First-principles data

Formula	Symmetry	Case	Theory	Remark	Substitution energy [eV]
ScInAl2O6	R3	zinc-for-scandium substitution, 1/4 substitution	DFT (PBE)	-	7.0
WC-type NbN	P-6m2	carbon-for-nitrogen substitution, (0001)-oriented, in-plane biaxial strain of +1.5%, 1 of 18 sites doped	DFT (PBE)	-	1.5
Ag3In3Sn2	P3m1	lead-for-indium substitution (next to 9 In and 3 Sn), 1/12 substitution	DFT-LDA	doubtful	0.0
LiPtF6	R-3	antimony-for-platinum substitution, 1/4 substitution	SevenNet-l3i5 (machine-learned potential)	-	-6.8